Calculated properties

DFT-LDA run on GeSSe, two-dimensional crystal finished: work function = 5.8 eV
GGA-PBEsol run on TaS2, sheet finished: work function = 5.1 eV
GGA-PBE run on HfTiPTe2, two-dimensional crystal finished: work function = 4.9 eV
GGA-PBEsol run on ReWS4, two-dimensional crystal finished: work function = 4.4 eV
DFT-LDA run on MnPTe3, two-dimensional crystal, ε_biax = +1.5% in plane finished: work function = 4.6 eV
GGA-PBEsol run on SbAlSe2Te, two-dimensional crystal, in the SbGaSe2Te lattice finished: work function = 5.2 eV
GGA-PBEsol run on VOCl, sheet, -1.2% biaxial strain in its plane finished: work function = 5.1 eV
GGA-PBEsol run on WNbTe3S, two-dimensional crystal finished: work function = 5.0 eV
GGA-PBE run on SnNbSe4, two-dimensional crystal (remark: doubtful) finished: work function = 5.3 eV
r²SCAN run on CoFeTe2, two-dimensional crystal, ε_biax = +1.5% in plane (remark: doubtful) finished: work function = 4.1 eV
GGA-PBE run on iron(II) sulfide (FeS), two-dimensional crystal finished: work function = 4.9 eV
GGA-PBEsol run on HfWSTe3, two-dimensional crystal (remark: doubtful) finished: work function = 5.0 eV